DFT results

Within r2SCAN, Mn3Ga2Al (space group Cmmm) is found to have a formation energy of -0.26 eV per atom. Within r2SCAN, Cd substituting for Ga (16-fold site) in Y7Ga3N2 (space group P2/m) (1 in 6) is found to have an a-axis length of 4.764 Å, a b lattice parameter of 4.635 Å, a lattice parameter c of 12.17 Å, a ⟨d⟩ from the doped site to its 16 NNs of 3.549 Å and a volume change per atom of 0.298 %. Within PBEsol, the (1 0 0) surface of GdScGe (space group I4/mmm) (6.3 Å thick film) is found to have a surface energy of 1.39 J m-2. Within PBEsol, LaYO3 (space group P-6m2) is found to have an atomic volume of 20.2 Å3/atom.